{"formula": "V6Mn2Fe9B5", "sg": "Cm", "xc": "GGA-PBE", "highest spin magnetic moment among all atomic sites [μ_B]": 2.090}